First-principles data

We ran r²SCAN on Si segregant at the Σ3 (111)[1-10] STGB in bcc Mo (X_Mo substitutional at the GB, distance to GB plane 1.9 Å, one X atom per 0.69 nm²) (remark: this method missed its lab check) and found that its segregation energy relative to a substitutional site in bulk Mo (negative = favorable segregation) is -0.10 eV.